According to r²SCAN+rVV10, polar o-HfO₂ with 18.8% of the cations replaced by Ti (mechanically free, single Hf₂₆Ti₆O₆₄ SQS, monodomain, long axis as 1, polarization as 3, sign of P taken from the fluorite reference) (remark: not checked against measurements) has a stiffness tensor element c44 of 88 GPa, a stiffness tensor element c55 of 75 GPa and a stiffness tensor element c66 of 127 GPa.
At the PBEsol level, polar orthorhombic (Pca21) ZrO2 with Sr on 3.12% of the cation sites and compensating vacancies on 1.56% of the O sites ((001) film at -2% biaxial strain, one quasi-random Zr31SrO63 cell, single domain, axis 1 the long one and 3 along the polarization as counted from fluorite) (remark: not checked against measurements) shows a stiffness tensor element c44 of 82 GPa, a stiffness tensor element c55 of 86 GPa and a stiffness tensor element c66 of 123 GPa.
At the PBEsol level, polar orthorhombic (Pca21) Hf0.5Zr0.5O2 with Ce on 18.8% of the cation sites (stress-free, one quasi-random Hf13Zr13Ce6O64 cell, single domain, axis 1 the long one and 3 along the polarization as counted from fluorite) (remark: not checked against measurements) shows a stiffness tensor element c44 of 75 GPa, a stiffness tensor element c55 of 70 GPa and a stiffness tensor element c66 of 101 GPa.
At the PBEsol level, the polar Pca2₁ phase of ZrO₂ with 6.25 cat.% Y and 6.25 cat.% Ta (film orientation (001), biaxial strain 0%, alloy model: one Zr₂₈Y₂Ta₂O₆₄ SQS, domain state: single, tensor axes: 1 = long axis, 3 = P direction from the fluorite reference) (remark: not checked against measurements) shows a stiffness tensor element c44 of 80 GPa, a stiffness tensor element c55 of 82 GPa and a stiffness tensor element c66 of 118 GPa.
According to PBEsol, polar o-phase Hf₀.₅Zr₀.₅O₂ (Pca2_1) doped with Sc on 6.25% of cation sites, with 1.56% of the O sites vacant for charge compensation and a further 3.12% vacant uncompensated (mechanically free, single Hf₁₅Zr₁₅Sc₂O₆₁ SQS, monodomain, long axis as 1, polarization as 3, sign of P taken from the fluorite reference) (remark: not checked against measurements) has a stiffness tensor element c44 of 78 GPa, a stiffness tensor element c55 of 79 GPa and a stiffness tensor element c66 of 111 GPa.
At the r²SCAN+rVV10 level, polar o-Hf₀.₅Zr₀.₅O₂ with 6.25% of the cations replaced by Ce (film orientation (001), biaxial strain +2%, alloy model: one Hf₁₅Zr₁₅Ce₂O₆₄ SQS, domain state: single, tensor axes: 1 = long axis, 3 = P direction from the fluorite reference) (remark: not checked against measurements) shows a stiffness tensor element c44 of 84 GPa, a stiffness tensor element c55 of 69 GPa and a stiffness tensor element c66 of 102 GPa.
At the r2SCAN level, ZrO₂ in the polar orthorhombic Pca2_1 phase ((001) layer strained biaxially by +2%, no domain walls, long axis as 1 and polarization direction as 3, fluorite taken as the nonpolar reference) (remark: not checked against measurements) shows a stiffness tensor element c44 of 81 GPa, a stiffness tensor element c55 of 61 GPa and a stiffness tensor element c66 of 94 GPa.
According to PBEsol, vacancy-compensated Sr-doped Pca2₁ ZrO₂, Sr on 6.25% of cation sites and vacancies on 3.12% of O sites (film orientation (111), biaxial strain 0%, alloy model: one Zr₃₀Sr₂O₆₂ SQS, domain state: single, tensor axes: 1 = long axis, 3 = P direction from the fluorite reference) (remark: not checked against measurements) has a stiffness tensor element c44 of 76 GPa, a stiffness tensor element c55 of 68 GPa and a stiffness tensor element c66 of 94 GPa.
At the r²SCAN+rVV10 level, polar orthorhombic (space group No. 29) HfO₂ co-substituted with Y (12.5% of cation sites) and Ti (6.25% of cation sites) plus compensating O-site vacancies (3.12% of O sites) (mechanically free, single Hf₂₆Y₄Ti₂O₆₂ SQS, monodomain, long axis as 1, polarization as 3, sign of P taken from the fluorite reference) (remark: not checked against measurements; the polar phase is strongly distorted) shows a stiffness tensor element c44 of 78 GPa, a stiffness tensor element c55 of 71 GPa and a stiffness tensor element c66 of 93 GPa.
At the r²SCAN+rVV10 level, vacancy-compensated Sc-doped Pca2₁ Hf₀.₅Zr₀.₅O₂, Sc on 6.25% of cation sites and vacancies on 1.56% of O sites (film orientation (001), biaxial strain 0%, alloy model: one Hf₁₅Zr₁₅Sc₂O₆₃ SQS, domain state: single, tensor axes: 1 = long axis, 3 = P direction from the fluorite reference) (remark: not checked against measurements) shows a stiffness tensor element c44 of 86 GPa, a stiffness tensor element c55 of 87 GPa and a stiffness tensor element c66 of 122 GPa.
According to HSE06, vacancy-compensated Zn-doped Pca2₁ ZrO₂, Zn on 6.25% of cation sites and vacancies on 3.12% of O sites (mechanically free, single Zr₃₀Zn₂O₆₂ SQS, monodomain, long axis as 1, polarization as 3, sign of P taken from the fluorite reference) (remark: not checked against measurements) has a stiffness tensor element c44 of 70 GPa, a stiffness tensor element c55 of 63 GPa and a stiffness tensor element c66 of 85 GPa.
According to LDA, polar orthorhombic (Pca21) Hf0.5Zr0.5O2 with Mg on 3.12% of the cation sites and compensating vacancies on 1.56% of the O sites ((111) film at -1% biaxial strain, one quasi-random Zr16Hf15MgO63 cell, single domain, axis 1 the long one and 3 along the polarization as counted from fluorite) (remark: not checked against measurements) has a stiffness tensor element c44 of 86 GPa, a stiffness tensor element c55 of 92 GPa and a stiffness tensor element c66 of 128 GPa.
According to PBEsol, polar o-ZrO₂ with 6.25% of the cations replaced by Ge (film orientation (001), biaxial strain +1%, alloy model: one Zr₃₀Ge₂O₆₄ SQS, domain state: single, tensor axes: 1 = long axis, 3 = P direction from the fluorite reference) (remark: not checked against measurements) has a stiffness tensor element c44 of 73 GPa, a stiffness tensor element c55 of 48 GPa and a stiffness tensor element c66 of 85 GPa.
At the r²SCAN+rVV10 level, the polar Pca2₁ phase of Hf₀.₅Zr₀.₅O₂ with 6.25 cat.% La and 6.25 cat.% P (mechanically free, single Hf₁₄Zr₁₄La₂P₂O₆₄ SQS, monodomain, long axis as 1, polarization as 3, sign of P taken from the fluorite reference) (remark: not checked against measurements; the polar phase is strongly distorted; a more distorted form of the stress-free polar phase is lower) shows a stiffness tensor element c44 of 67 GPa, a stiffness tensor element c55 of 23 GPa and a stiffness tensor element c66 of 60 GPa.
According to PBEsol, vacancy-compensated Lu-doped Pca2₁ ZrO₂, Lu on 12.5% of cation sites and vacancies on 3.12% of O sites (mechanically free, single Zr₂₈Lu₄O₆₂ SQS, monodomain, long axis as 1, polarization as 3, sign of P taken from the fluorite reference) (remark: not checked against measurements) has a stiffness tensor element c44 of 53 GPa, a stiffness tensor element c55 of 59 GPa and a stiffness tensor element c66 of 92 GPa.
At the r²SCAN+rVV10 level, oxygen-deficient ferroelectric o-phase Hf₀.₅Zr₀.₅O₂ (Pca2_1), uncompensated, O-site vacancy fraction 3.12% (mechanically free, single Hf₁₆Zr₁₆O₆₂ SQS, monodomain, long axis as 1, polarization as 3, sign of P taken from the fluorite reference) (remark: not checked against measurements) shows a stiffness tensor element c44 of 92 GPa, a stiffness tensor element c55 of 95 GPa and a stiffness tensor element c66 of 134 GPa.